DFT results

Q: What does HSE give for a (001) film of Y2C (about 8 Å thick, with Sc for the outermost Y)?
A: The calculated Eg is 0.00 eV.

Q: What does r²SCAN give for gold at the silver position (Au_Ag) in Al3Cu4Ag (Pmma) (substituted fraction x = 1/4)?
A: The substitution energy is -0.56 eV.

Q: What does r²SCAN give for Pt5PdZn2 (Pbam)?
A: The mean density of states in a window of roughly ±0.4 eV centred on EF is 0.767 states/eV per atom.

Task: estimate the GGA-PBEsol result for a neutral vacancy on the chlorine sublattice (V_Cl) in RbBrCl2 (R-3m) (supercell of 48 atoms).
Answer: total magnetic moment per cell 1 μ_B and largest atomic spin magnetic moment 0.457 μ_B

Q: What does r²SCAN+SOC give for the (100) facet of Cu2BeBr4 (I-42m) (slab thickness = 8.4 Å) (remark: doubtful: it includes the strain energy of another functional's geometry)?
A: The surface energy per unit area is 0.14 J/m^2.

Q: What does PBEsol+DMFT give for TiAl2O5 (Cmc2_1)?
A: The largest local d moment surviving at long times in the paramagnet is 0.022 μ_B and the highest instantaneous on-site magnetic moment of the d electrons is 1.166 μ_B.

Task: estimate the HSE12s result for the (11-20) facet of AlNb4C2As (P-6m2) (slab thickness = 8.0 Å) (remark: doubtful: it includes the strain energy of another functional's geometry).
Answer: surface energy per unit area 2.63 J/m^2

Task: estimate the r²SCAN result for Pd3Au7 (C2/m).
Answer: mean density of states in a window of roughly ±0.4 eV centred on EF 0.339 states/eV per atom

Q: What does PET-OMat-S (machine-learned potential) give for Pt2Ta5Ti (P-4m2)?
A: The polycrystalline shear modulus in the Voigt-Reuss-Hill approximation is 84.71 GPa, the modulus of elasticity (Hill average) is 222.6 GPa, the C11 is 388.6 GPa, the C12 is 105.4 GPa, the C13 is 113.3 GPa and the C33 is 352.6 GPa.

Q: What does GGA-PBEsol give for Zn5Hf4Ca (P4/mmm) (remark: without LO-TO splitting)?
A: The ω_max(Γ) is 207 cm-1.

Q: What does rev-vdW-DF2 give for ordered PtSe1.5S0.5 (P2/m)?
A: The mean density of states in a window of roughly ±0.4 eV centred on EF is 0.205 states/eV per atom and the ΔE_mix vs. R-3m PtS2 and R-3m PtSe2 is 4.544 meV/atom.

Q: What does MS0 give for lanthanum at the barium position (La_Ba) in MgBaTe2O7 (Ama2) (substituted fraction x = 1/4) (remark: doubtful: it includes the strain energy of another functional's geometry)?
A: The substitution energy is -0.61 eV.